Calculated properties

Within an optimally tuned hybrid (PBE-based), CaS3O10 (#14) is found to have an offset of the lowest direct gap above the band gap, calculated with the optimally tuned hybrid of 0.00 eV, an optimally tuned short-range exact-exchange fraction of 37.4 % and a second central moment of the Wannier function used in the tuning procedure of 2.06 Å².
orthorhombic indium(II) sulfide was studied in an optimally tuned hybrid (PBE-based, with a spin-orbit correction), where its offset of the lowest direct gap above the band gap, calculated with the optimally tuned hybrid equals 0.59 eV.
Within an optimally tuned hybrid (PBE-based), Li3ScO3 (#148) is found to have an offset of the lowest direct gap above the band gap, calculated with the optimally tuned hybrid of 0.26 eV, an optimally tuned short-range exact-exchange fraction of 30.3 % and a second central moment of the Wannier function used in the tuning procedure of 0.99 Å².
SrAg2GeS4 (#23) was studied in an optimally tuned hybrid (PBE-based, with a spin-orbit correction), where its offset of the lowest direct gap above the band gap, calculated with the optimally tuned hybrid equals 0.22 eV.
Within an optimally tuned hybrid (PBE-based, with a spin-orbit correction), InAl2N3 (#36) is found to have an offset of the lowest direct gap above the band gap, calculated with the optimally tuned hybrid of 0.00 eV.
Within an optimally tuned hybrid (PBE-based, with a spin-orbit correction), ordered CdTe0.25Se0.75 (#25) is found to have an offset of the lowest direct gap above the band gap, calculated with the optimally tuned hybrid of 0.00 eV.
Within an optimally tuned hybrid (PBE-based, with a spin-orbit correction), InAsS4 (#82) is found to have an offset of the lowest direct gap above the band gap, calculated with the optimally tuned hybrid of 0.35 eV.
Within an optimally tuned hybrid (PBE-based, with a spin-orbit correction), YScN2 (#166) is found to have an offset of the lowest direct gap above the band gap, calculated with the optimally tuned hybrid of 0.70 eV.